AM05 run on RbB3S5 in #1 (remark: doubtful) finished: directional harmonic mean hole mass ⟨1/mh*⟩⁻¹ = 2.729 m_0
DFT-HSE06 run on lead metatantalate in #12 (remark: doubtful) finished: directional harmonic mean hole mass ⟨1/mh*⟩⁻¹ = 0.705 m_0